Calculated properties

Au7AgIn6Sn2 (Pmm2) | HISS | electronic density of states near the Fermi level (within about 0.4 eV): 0.278 states/eV per atom
AgMnO2 (C2/m), (100) surface, 10.7 Å film | PBEsol (remark: not the ground state) | surface formation energy: 0.36 J/m²
Al3Co2Ni (P4/mmm) | PBEsol | enthalpy of formation: -0.63 eV/atom
GeMoO4 (I4_1md), (110) surface, 6.8 Å film | HSE06 (remark: doubtful: this k-mesh is coarse for a metal) | electron affinity (EA): 4.56 eV
Rb2PdI2Br4 (I4/mmm), neutral Br vacancy, 36-atom cell | HSE06 | computed width of the largest electronic gap close to EF: 1.130 eV | computed electronic gap between occupied and empty levels: 1.130 eV | net magnetic moment of the simulation cell (spin only): 1 μ_B | largest single-site spin moment (m_max): 0.474 μ_B
Ag2BaGeS4 (I222), (001) surface, 15.9 Å film | r²SCAN | ionization potential: 4.99 eV
Ir3Si2Ta (P4/mmm) | rev-vdW-DF2 | atomic volume: 14.1 Å³/atom
Ta7V6 (R-3m), (10-11) surface, 12.9 Å film | PBEsol | surface formation energy: 2.87 J/m²
CuGaY2 (Fm-3m), (110) surface, 4.9 Å film | PBEsol | surface formation energy: 1.18 J/m²
ordered In0.75Ga0.25As0.625Sb0.375 (Cm), neutral antimony vacancy (site 1 of 3), 32-atom cell | HSE06 | computed electronic gap between occupied and empty levels: 0.000 eV
enargite-type Cu3S4Sb, copper-site zinc (site 1 of 2), 1 in 12 | PBEsol | substitutional energy: -0.55 eV
Al2CoCuRu2 (P4/mmm), (101) surface, 8.3 Å film | r²SCAN | computed band gap: 0.00 eV